Simulation summary

[DFT-r2SCAN] Hf2ZrTiN4Br4, sheet (remark: doubtful): valence band maximum below the vacuum level = 6.7 eV
[LDA+SOC] PtSSe, sheet, +2% biaxial strain in its plane (remark: doubtful): valence band maximum below the vacuum level = 6.4 eV